Q: What does r2SCAN+rVV10 give for trigonal Cs₃Ge₂Br₉ [P3m1, no. 156]?
A: The ρ is 4.48 g/cc, the decomposition energy (negative if stable) is -8 meV/atom and the E_coh per atom is 2.99 eV per atom.

Q: What does r2SCAN give for rhombohedral cesium sodium lead antimonide CsNa₄PbSb [R3m, no. 160]?
A: The ρ is 3.71 g/cc, the decomposition energy (negative if stable) is 137 meV/atom, the E_coh per atom is 1.80 eV per atom and the density of states at the Fermi level is 0.36 per eV per atom.

Task: estimate the r2SCAN result for monoclinic scandium palladium silicide Sc₄Pd₃Si₅ [Pm, no. 6].
Answer: ρ 5.41 g/cc, E_coh per atom 5.20 eV per atom and density of states at the Fermi level 0.544 per eV per atom

Task: estimate the r2SCAN result for tetragonal intermetallic Hf₄PtAg [P4/mmm, no. 123].
Answer: ρ 14.14 g/cc, decomposition energy (negative if stable) 30 meV/atom, E_coh per atom 6.11 eV per atom and density of states at the Fermi level 0.55 per eV per atom

Task: estimate the r2SCAN result for triclinic mercury gallium tin fluoride Hg₃GaSn₂F₉ [P1̄, no. 2].
Answer: ρ 6.07 g/cc, decomposition energy (negative if stable) 107 meV/atom and E_coh per atom 3.30 eV per atom

Q: What does PBEsol give for LiMo6S8 [R-3]?
A: The ρ is 5.29 g/cc and the density of states at the Fermi level is 0.48 per eV per atom.

Task: estimate the r2SCAN result for tetragonal lithium silver strontium oxide LiAgSr₂O₄ [P4/mmm, no. 123].
Answer: ρ 5.31 g/cc, decomposition energy (negative if stable) -18 meV/atom and E_coh per atom 4.43 eV per atom

Q: What does PBEsol give for LaY4Co4 [Immm]?
A: The ρ is 6.43 g/cc and the density of states at the Fermi level is 0.90 per eV per atom.

Q: What does r2SCAN give for rhombohedral lithium strontium tin telluride Li₂SrSn₂Te₄ [R3̄m, no. 166]?
A: The ρ is 5.07 g/cc and the E_coh per atom is 3.20 eV per atom.

Task: estimate the rev-vdW-DF2 result for orthorhombic AuICl₂ [C222₁, no. 20].
Answer: ρ 5.52 g/cc and decomposition energy (negative if stable) 50 meV/atom

Task: estimate the r2SCAN+rVV10 result for orthorhombic AuBr₂Cl [Pnnm, no. 58].
Answer: ρ 5.36 g/cc and E_coh per atom 2.24 eV per atom

Task: estimate the r2SCAN+rVV10 result for CsSiCl3 [R3m].
Answer: ρ 2.85 g/cc, decomposition energy (negative if stable) 182 meV/atom and E_coh per atom 3.42 eV per atom

Experimentally, NbSbO4 (stibiocolumbite, Pna21) has a density of 5.728 g/cm³ (calculated from X-ray cell).
Q: What does r2SCAN give for NbSbO4 [Pnna]?
A: The ρ is 5.58 g/cc, the decomposition energy (negative if stable) is -30 meV/atom and the E_coh per atom is 5.69 eV per atom.

Task: estimate the r2SCAN result for trigonal lithium thallium phosphide Li₆Tl₂P [P3̄m1, no. 164].
Answer: ρ 5.24 g/cc, decomposition energy (negative if stable) 95 meV/atom, E_coh per atom 2.30 eV per atom and density of states at the Fermi level 0.17 per eV per atom

Q: What does r2SCAN give for orthorhombic calcium cadmium phosphide Ca₂CdP₂ [Cmc2₁, no. 36]?
A: The ρ is 3.56 g/cc, the decomposition energy (negative if stable) is -49 meV/atom and the E_coh per atom is 3.49 eV per atom.

Q: What does r2SCAN+rVV10 give for orthorhombic thallium tantalum sulfide TlTaS₃ [Pnma, no. 62]?
A: The ρ is 6.96 g/cc, the decomposition energy (negative if stable) is -36 meV/atom and the E_coh per atom is 4.94 eV per atom.

Q: What does r2SCAN give for orthorhombic Tb₂Mg₃Si₃O₁₂ [Iba2, no. 45]?
A: The ρ is 5.17 g/cc.

Q: What does r2SCAN give for rhombohedral nickel silicide NiSi₄ [R3̄m, no. 166] (no spin)?
A: The ρ is 3.41 g/cc, the E_coh per atom is 4.83 eV per atom and the density of states at the Fermi level is 0.196 per eV per atom.

Q: What does r2SCAN give for orthorhombic TiGeO₄ [Cmcm, no. 63]?
A: The ρ is 4.39 g/cc, the decomposition energy (negative if stable) is 144 meV/atom and the E_coh per atom is 5.72 eV per atom.

When CaGa2As2 (trigonal) is measured, the density is 4.793 g/cm³ (200 K, calculated from X-ray cell).
Q: What does r2SCAN+rVV10 give for hexagonal calcium gallium arsenide CaGa₂As₂ [P6₃/mmc, no. 194]?
A: The ρ is 4.84 g/cc, the decomposition energy (negative if stable) is -27 meV/atom and the E_coh per atom is 3.66 eV per atom.

Task: estimate the r2SCAN result for tetragonal intermetallic Ti₂V₃Ga₃ [I4/m, no. 87].
Answer: ρ 6.32 g/cc, E_coh per atom 4.37 eV per atom and density of states at the Fermi level 0.64 per eV per atom

Q: What does r2SCAN give for orthorhombic intermetallic Ba₂Ag₃Cd [Imm2, no. 44]?
A: The ρ is 6.37 g/cc, the decomposition energy (negative if stable) is 19 meV/atom, the E_coh per atom is 2.59 eV per atom and the density of states at the Fermi level is 0.74 per eV per atom.

Task: estimate the r2SCAN+rVV10 result for monoclinic nickel chromium iodide NiCrI₅ [Cm, no. 8].
Answer: ρ 5.59 g/cc and E_coh per atom 2.71 eV per atom

Task: estimate the r2SCAN+D4 result for hexagonal CdB₂₁N₂₁ [P6̄, no. 174].
Answer: ρ 2.07 g/cc and decomposition energy (negative if stable) 40 meV/atom

Task: estimate the r2SCAN result for tetragonal intermetallic CdInGa₃ [I4mm, no. 107].
Answer: ρ 6.77 g/cc, E_coh per atom 2.32 eV per atom and density of states at the Fermi level 0.329 per eV per atom

Task: estimate the BEEF-vdW result for orthorhombic lutetium scandium osmium carbide Lu₂ScOsC₄ [Immm, no. 71].
Answer: ρ 10.40 g/cc and density of states at the Fermi level 0.35 per eV per atom

Q: What does PBEsol give for trigonal Sc₂SF₂ [P3̄m1, no. 164]?
A: The ρ is 3.89 g/cc and the density of states at the Fermi level is 0.43 per eV per atom.

Q: What does r2SCAN give for tetragonal cesium titanium tungsten nitride Cs₂TiWN₄ [I4̄, no. 82]?
A: The ρ is 5.68 g/cc, the decomposition energy (negative if stable) is -72 meV/atom and the E_coh per atom is 5.15 eV per atom.

Q: What does r2SCAN give for cubic platinum copper antimonide PtCuSb [F4̄3m, no. 216]?
A: The ρ is 11.16 g/cc, the decomposition energy (negative if stable) is 101 meV/atom and the density of states at the Fermi level is 0.44 per eV per atom.

Q: What does PBE give for hexagonal intermetallic LuPdZn [P6̄2m, no. 189]?
A: The ρ is 10.06 g/cc, the decomposition energy (negative if stable) is 9 meV/atom, the E_coh per atom is 3.72 eV per atom and the density of states at the Fermi level is 0.72 per eV per atom.

Q: What does r2SCAN give for tetragonal strontium zirconium nitride SrZrN₂ [P4/nmm, no. 129]?
A: The ρ is 5.05 g/cc, the decomposition energy (negative if stable) is -88 meV/atom and the E_coh per atom is 5.83 eV per atom.

Task: estimate the r2SCAN result for monoclinic Zn₂H₄C(CO₃)₂ [Cm, no. 8].
Answer: ρ 2.84 g/cc and E_coh per atom 4.53 eV per atom